[ωB97M-V//r2SCAN+rVV10] 1,3-dimethylimidazol-2-ylidene adsorbed on amorphous SiO2 with 4.1 F per nm², coverage 0.69 per nm², intact (remark: not checked against measurements; one small patch, and a learned potential made the glass; the surface is metastable, as it has a lower form): Ead (negative values indicate attraction to the surface) = -1.54 eV
[r2SCAN + Boltzmann transport] Si-terminated A15 Mo3Si(111) with a flat, clean surface, primitive surface cell (remark: this method missed its lab check on pure metals): 1 − p, with p the Fuchs specularity parameter (0 for specular reflection) = 0.961, thickness-normalized surface resistivity contribution, Δρ·t per surface, thick film = 16.11 μΩ cm nm, diffuse scattering fraction 1 - p before relaxation (0 for specular scattering) = 0.960, thickness-normalised excess resistivity Δρ·d for one surface of a thick film, 100% diffuse scattering = 16.76 μΩ cm nm
[PBEsol + transition-state theory with r2SCAN vibrations] Si adatom on the B20-type RhSi(111) surface terminated by Si atoms, ideal cut, lowest-energy termination (remark: the same calculation in r2SCAN missed its lab check on pure metals' adatoms; this ideal face wouldn't be stable in equilibrium): log10 of the defect diffusivity in cm²/s at 300 °C = -10.3, base-10 logarithm of the surface mass-transport coefficient δD in cm³ s⁻¹ at 100 °C, stoichiometric material = -34.3, base-10 logarithm of the surface mass-transport coefficient δD in cm³ s⁻¹ at 300 °C, stoichiometric material = -25.6, base-10 logarithm of the surface mass-transport coefficient δD in cm³ s⁻¹ at 400 °C, stoichiometric material = -23.2
[transition-state theory on ωB97M-V//r2SCAN+rVV10] H-passivated Si(100)-2×1 with each dimer atom bonded to one H, reaction PH2(tBu) → PH(tBu)* + H* (opening one of the surface's Si-Si bonds; PH2(tBu) = (tert-butyl)phosphine), 1.18 nm² cell, gas at 10 Pa (remark: r2SCAN+rVV10 missed its lab check on sticking probabilities): Arrhenius activation energy at 250 °C, relative to the adsorbed state = 1.40 eV, common logarithm of the forward reaction rate coefficient (per second, from the adsorbed state) at 250 °C = -1.4, log10(k_rev/s⁻¹) at 250 °C = -2.3, log10 of the forward turnover frequency in s⁻¹ at 250 °C, neglecting the reverse reaction = -10.1
[DD-PBE0 on HSE06 geometries] β-silicon nitride, O_i-O_i, charge -1, spin 1/2, about C1 symmetry, nucleus: Si with 4 N at 1.72 to 1.75 Å, 2.65 Å from the atom with the most spin (remark: the isotropic part lacks core polarization): isotropic ²⁹Si hyperfine parameter A_iso = -54.7 MHz, b(²⁹Si) (A∥ = a + 2b) = -4.81 MHz
[one-shot HSE06 on r2SCAN+rVV10 orbitals and geometries] a free-standing (001) film of 10 cation layers cut from rutile (P42/mnm) TiO2, 2×2 cell, with 4 HCl taken up on each face per 84 Å² cell (remark: not checked against measurements; sensitive to the arrangement of H; the k-mesh can miss a band edge): ionisation energy I (mean of top and bottom faces) = 8.64 eV
[optB88-vdW//PBE0-D3(BJ)] gas-phase reaction SiH3OCH(CH2N(CH3)2)(CH3) → SiHOCH(CH2N(CH3)2)(CH3) + H2 (remark: not checked against measurements): enthalpy of reaction at 298 K = 108.5 kJ/mol
[r2SCAN-D4/SMD//B3LYP-D4] process Si(NH2)3(OSiH3) + H2O → Si(OH)(NH2)3 + SiH3(OH) in the aqueous phase, undissociated molecules at 1 mol/L in pure water, no explicit solvent (remark: checked against only a few measurements): reaction Gibbs energy ΔrG at 25 °C = 6.6 kJ/mol
[rev-vdW-DF2] Pt grown pseudomorphically on Hf(0001) (remark: the same calculation in r2SCAN+rVV10 missed its lab check on wetting): ΔE per atom for adding monolayer 1 from unstrained bulk metal (< 0 for wetting) = -1.29 eV, formation energy per atom of monolayer 2 relative to the unstrained bulk metal = 0.93 eV, formation energy per atom of monolayer 3 relative to the unstrained bulk metal = 0.44 eV, surface energy change Δγ at 1 ML, with the film metal referenced to its bulk = -2.36 J/m^2, energy change per atom on swapping the first monolayer with the substrate's outermost layer = 0.21 eV
[PBEsol ΔSCF on r2SCAN geometries] alpha-alumina in R-3c, #167, F_O-H_i, charge -2, atom: O with 3 Al at 1.80 to 1.85 Å and 1 F at 2.29 Å, 2.3 Å from the defect (remark: such values missed their lab check): O 1s core-electron binding energy shift (ΔCEBE) relative to the pristine lattice = -1.60 eV
[B3LYP-D4/C-PCM] Si–N bond cleavage by aqueous HF2⁻ in the silicon nitride cluster model Si(NH2)2F-NHSiH3, 4 further explicit waters, etchant at 1 mol/L, associative path (remark: this method missed its lab check; probably overstates the barrier, as another protonated group would leave first; another path, with a much lower barrier, may be taken instead; ωB97M-V's Si-N barriers are far below those from measured etch rates): Gibbs free energy increase at 25 °C between the two points that define the ωB97M-V barrier = 60.1 kJ/mol
[DFT (LDA)] Co at the Σ7 (21-30)[0001] STGB in hcp Ru, substituting for Ru, 3.28 solute atoms per nm² (remark: the functionals differ on the solute's moment): local magnetic moment on the Co solute = 0.58 Bohr magnetons
[r2SCAN+rVV10] surface-hydroxylated m-HfO2(001) having 7.6 bridging hydroxyls (OH) per nm² and then taking up 0.9 HF/nm², removal of one surface atom as H2O(g), 1.05 nm² cell (remark: not checked against measurements; an upper bound): lowest-energy removal cost among the sites examined, any ligands taken off the surface = 1.52 eV
[r2SCAN + T-matrix and Boltzmann transport] diamond-cubic germanium, Mg_Ge center, charge -2, no free-carrier scattering, 1e20 defects/cm³ (remark: this method missed its lab check on dopants that give free carriers): κL (300 K, defect mass perturbation only) = 54.0 W/(m·K), phonon thermal conductivity at room temperature with defect-induced force-constant changes but no mass difference = 35.5 W/(m·K)
[RPBE ΔSCF on r2SCAN+rVV10 geometries] adsorbate-free Mo (110) facet, C atom (in C8H10O2Ru; bonded to 3 C and Ru; one of 2 alike) of reacted tricarbonyl(2,3-dimethylbutadiene)ruthenium (split into C8H10O2Ru (on Mo) and CO (on Mo)), coverage 0.89 per nm² (remark: its lab check passed, but had no case like this; other products may be lower; a charge-transfer final state, so the main line may lie higher): C 1s core-level binding energy relative to EF (calibrated against one experimental peak) = 284.73 eV
[harmonic transition-state theory on rev-vdW-DF2] the reaction ScI3* → ScI2* + I* on Al/Sc-terminated Al3Sc(111) (remark: this method missed its lab check on barriers): decadic logarithm of the forward rate coefficient in s⁻¹ at 200 °C = 5.0, decadic logarithm of the forward rate coefficient in s⁻¹ at 300 °C = 6.3, decadic logarithm of the forward rate coefficient in s⁻¹ at 400 °C = 7.2, log10 of the reverse rate coefficient in s⁻¹ per surface site at 300 °C, for unit coverages of the reacting species = 11.7, log10 of the fraction of gas-phase collisions with the surface that lead to reaction at 300 °C = 0.0
[rev-vdW-DF2] dissociation of adsorbed AlH2(CH3) into AlH(CH3)* and H* on Al-terminated Al3Ti(110) (remark: this method puts whole depositions too far uphill): ΔrE for separately adsorbed species = 0.05 eV
[r2SCAN with semicore states] amorphous In-Ga-Zn oxide (In:Ga:Zn = 1:3:2), O atom (bonded to 3 Ga at 1.83 to 2.07 Å), defect-free, quenched sample 1 (remark: such values missed their lab check; a learned potential made the glass): electric quadrupole coupling constant C_Q of the O-17 nucleus = 5.40 MHz
[LAK on r2SCAN geometries] a-InGaZnO (In:Ga:Zn = 10:1:1), O atom (bonded to 3 In and 1 Zn; 3.12 Å from the defect) at an O vacancy (charge 0; the missing O was bonded to 3 In; nearest metals In at 2.0 Å, In at 2.1 Å, In at 2.3 Å, In at 2.9 Å and Zn at 3.2 Å) (remark: such values missed their lab check; a learned potential made the glass; it may ionize in a larger cell): electric quadrupole coupling constant C_Q of the O-17 nucleus = -1.90 MHz
[harmonic transition-state theory on optB88-vdW//rev-vdW-DF2] the reaction acac* + HCOOH* → Hacac* + HCOO* on Rh(211), Hacac: acetylacetone (enol), acac: acetylacetonate (remark: the same calculation in rev-vdW-DF2 missed its lab check on barriers; the saddle has no imaginary mode on a rigid slab; the barrier may be too low, as DFT didn't follow the whole path; the saddle is mainly another motion than the bond's breaking): log10(kf/s⁻¹) at 200 °C, per site at unit coverages = 10.0, log10(kf/s⁻¹) at 300 °C, per site at unit coverages = 10.2, log10(kf/s⁻¹) at 400 °C, per site at unit coverages = 10.4, log10 of the reverse rate coefficient in s⁻¹ per surface site at 300 °C, for unit coverages of the reacting species = 6.5
[detailed balance with unit sticking on rev-vdW-DF2] SiF3N(CH3)2 adsorbed on the (131) surface of C54-phase TiSi2 with mixed Si/Ti termination (lattice parameters a < b < c) (remark: this method missed its lab check on binding energies): log10(k_des/s⁻¹) at 200 °C = 7.2, log10(k_des/s⁻¹) at 300 °C = 9.0, log10(k_des/s⁻¹) at 400 °C = 10.3
[PBEsol ΔSCF on HSE06 geometries] amorphous SiO2 film on amorphous InGaZnO4, added F atom (bonded to 2 In at 2.10 to 2.17 Å with an angle of 175°; 1.3 Å into the amorphous InGaZnO4 from the interface) at an O vacancy with added 2 F (charge 0; 1.3 Å into the amorphous InGaZnO4 from the interface) in a stack (remark: atoms' shifts narrowly missed their lab check; one small model of the interface): F 1s binding energy relative to the valence band maximum of amorphous InGaZnO4, calibrated to one measured peak = 683.35 eV
[r2SCAN+rVV10] monoclinic arsenic triselenide, Zn_As center, on the 4e site with 3 Se neighbours at a mean 2.42 Å: nearest-neighbor Zn-Se distance (charge state +3) = 2.46 Å, magnitude of the Zn displacement from its lattice site for defect charge +3 = 2.34 Å, nearest-neighbor Zn-Se distance (charge state +1) = 2.38 Å, magnitude of the Zn displacement from its lattice site for defect charge +1 = 1.25 Å, nearest-neighbor Zn-Se distance (charge state -1) = 2.40 Å, magnitude of the Zn displacement from its lattice site for defect charge -1 = 0.57 Å
[LAK on r2SCAN geometries] amorphous In-Ga-Zn oxide (In:Ga:Zn = 1:1:4), O atom (bonded to 2 In and 2 Zn; 3.00 Å from the defect) at an O vacancy (charge 0; the missing O was bonded to 4 Zn; nearest metals Zn at 1.7 Å, Zn at 1.8 Å, Zn at 2.0 Å, Zn at 2.1 Å and Zn at 2.8 Å) (remark: such values missed their lab check; a learned potential made the glass): electric quadrupole coupling constant C_Q of the O-17 nucleus = 2.82 MHz